## RuPb₂ (I4/mcm, No. 140), at the lattice parameters of RuSn₂
DFT-r2SCAN results
N(E) within ~0.4 eV of EF: 0.657 states/eV per atom
highest Γ-point phonon frequency of the simulation cell: 228.0 cm-1

## ordered Sn₀.₅Ge₀.₅ (P3m1, No. 156), (112̄0) biaxial strain, ε = +1.5%
DFT-r2SCAN results
out-of-plane strain normal to (112̄0): -0.705 %